| Formula | Symmetry | Case | Theory | Elastic modulus C44 [GPa] | Poisson's ratio (Voigt–Reuss–Hill average) | Polycrystalline longitudinal sound velocity [km s⁻¹] | Polycrystalline transverse sound velocity [km s⁻¹] | Debye temperature from elastic wave velocities [K] |
|---|---|---|---|---|---|---|---|---|
| MnCrP2 | P63/mmc | on the lattice of MnWP2 | PET-OMat-S (machine-learned potential) | 118.5 | -0.053 | 4.817 | 3.492 | 470.0 |